An Al atom (bonded to 3 C, and to N of the surface) of intact adsorbed AlEt3 on GaN(10-10) (clean surface) (coverage = 1.01/nm2) was studied in r2SCAN+rVV10 (remark: at best metastable, as a reacted form is lower), where its shortest Al-C bond distance equals 1.98 angstrom, its longest Al–C bond equals 2.23 angstrom, its bond length between adsorbate Al and surface N equals 1.90 angstrom and its height h above the top non-H atom of the adsorbate-free slab equals 1.8 angstrom.